When SrMn2N3 (space group Cmcm) (-0.75% biaxial strain in the (010) plane) is calculated with DFT (r2SCAN), the a-axis length is 7.402 angstrom, the lattice constant b is 9.555 angstrom, the c-axis lattice parameter is 4.644 angstrom, the ρ is 4.844 g/cm3, the mean nearest-neighbor separation is 1.975 angstrom and the distance from manganese to the closest atom in its first coordination shell is 1.757 angstrom.
We ran DFT (r2SCAN) on titanium gallium nitride (Ti5Ga2N3) (space group R-3m, No. 166) (under 4 GPa pressure) and found that its volumetric strain is -2.059 %.
We ran rSCAN on Mg2MnCdSeTe3 (space group Pm) (remark: not the ground state; doubtful: it includes the strain energy of another functional's geometry) and found that its E_form is -0.88 eV per atom.
When TiMnIrNi (space group P42/mmc) (on the lattice of TiMnIrRu) is calculated with DFT (PBEsol), the density of states within about 0.2 eV of the Fermi energy is 0.749 states/eV per atom, the spin polarization near the Fermi level is -39.39 %, the C11 is 263.0 GPa, the C12 is 59.00 GPa, the C13 is 182.8 GPa and the C33 is 200.3 GPa.